Computed values

Q: What does PBEsol on HSE06 geometries give for Fe on Hf's site in monoclinic HfO2 (space group P21/c) (charge 0, spin 2, about C1 symmetry, nucleus: Hf with 7 O at 2.04 to 2.23 Å, 3.13 Å from the atom with the most spin) (remark: hardly checked against measurements for such a metal; the ground state is unsure; the isotropic part lacks core polarization)?
A: The isotropic hyperfine coupling constant of ¹⁷⁷Hf is 5.20 MHz and the axial part (A∥ − A_iso)/2 of the ¹⁷⁷Hf hyperfine tensor is 0.62 MHz.

Task: estimate the transition-state theory on ωB97M-V//r²SCAN+rVV10 result for triethylaluminium adsorbed on a full inhibitor layer of (dimethylamino)trimethylsilane (bound by SiMe3(NMe2) + H* → SiC3H9* + C2H7N; 2.8 per nm²), less one molecule per cell, on a-SiO₂ with a surface OH coverage of 4.1 per nm² (1.45 nm² supercell) (remark: not checked against measurements; one patch of a glass that a learned potential made; the slab has a lower form; with estimated vibrations).
Answer: Ea(molecular desorption, 250 °C) in the Arrhenius rate law 1.10 eV, log10(k_des/s⁻¹) for molecular desorption at 150 °C 6.4, log10(k_des/s⁻¹) for molecular desorption at 250 °C 8.9 and log10(k_des/s⁻¹) for molecular desorption at 350 °C 10.6

Q: What does DFT-PBEsol give for Al,Ge-codoped t-HfO₂ (P42/nmc) with 12.5% Al and 6.25% Ge on the cation sublattice and 3.12% of O sites vacant for charge compensation (cell and ions relaxed to zero stress, single Hf₂₆Al₄Ge₂O₆₂ SQS cell) (remark: not checked against measurements; the tetragonal cell is distorted, and is tetragonal only on average)?
A: The mean optical dielectric constant is 4.84.

Q: What does harmonic transition-state theory on r²SCAN+rVV10//rev-vdW-DF2 give for *CH₃CH₂CH₂C → *CH₃CH₂CHC + *H on Al₃Ti(110) (Al-terminated) (remark: the same calculation in rev-vdW-DF2 missed its lab check on barriers)?
A: The log10 k_fwd (s⁻¹) at 200 °C is 8.2, the log10 k_fwd (s⁻¹) at 300 °C is 9.0, the log10 k_fwd (s⁻¹) at 400 °C is 9.6 and the log10 of the site-normalized backward rate constant in s⁻¹ at unit coverages, 300 °C is 10.5.

Task: estimate the transition-state theory on r²SCAN+rVV10 result for the etch step *AuCl2 + *Cl → AuCl3(g) (the Au is an adatom, and takes Cl from the terrace) on Au(111) with a terrace Cl coverage of 5.2 nm⁻² (1.16 nm² surface cell) (remark: not checked against measurements; the products lie above the transition state; the saddle may be that of another motion).
Answer: log10 of the rate coefficient for barrier crossing in s⁻¹ at 25 °C -2.9, log10 of the rate coefficient for barrier crossing in s⁻¹ at 250 °C 3.7 and log10 of the rate coefficient for barrier crossing in s⁻¹ at 600 °C 7.2

Task: estimate the transition-state theory on optB88-vdW//r²SCAN+rVV10 result for H2O adsorbed on a full inhibitor layer of aniline (bound by aniline + OH* → C6H6N* + H2O; 4.5 per nm²) on a-Al₂O₃ with a surface OH coverage of 7.2 per nm² (1.11 nm² supercell) (remark: r2SCAN+rVV10 missed its lab check on layers' densities and losses; one patch of a glass that a learned potential made; the slab has a lower form).
Answer: Ea(molecular desorption, 250 °C) in the Arrhenius rate law 0.81 eV, log10(k_des/s⁻¹) for molecular desorption at 150 °C 7.3, log10(k_des/s⁻¹) for molecular desorption at 250 °C 9.1, log10(k_des/s⁻¹) for molecular desorption at 350 °C 10.4 and log10(k_des/s⁻¹) for molecular desorption at 450 °C 11.2

Task: estimate the PBEsol on HSE06 geometries result for O-site N in HfZrO₄ (space group No. 7) (polar orthorhombic phase, Hf and Zr in alternate (001) planes, charge 0, spin 1/2, on the O site with 2 Hf and 1 Zr at a mean 2.11 Å, about C1 symmetry, nucleus: Zr with 6 O at 2.04 to 2.29 Å and 1 N at 2.20 Å, 2.2 Å from the atom with the most spin) (remark: this charge is never the stable one).
Answer: CQ(⁹¹Zr) 14.7 MHz and Voronoi atomic spin population ρ -0.005 electrons

Q: What does PBEsol on HSE06 geometries give for O-site S in bixbyite In₂O₃ (space group No. 206) (charge +1, spin 1/2, about C1 symmetry, nucleus: In with 6 O at 2.11 to 2.33 Å, 4.58 Å from the atom with the most spin) (remark: this charge is never the stable one; the isotropic part lacks core polarization)?
A: The Fermi contact hyperfine parameter a of ¹¹⁵In is -37.7 MHz and the ¹¹⁵In anisotropic HF coupling A_aniso (A∥ = A_iso + 2A_aniso) is 6.12 MHz.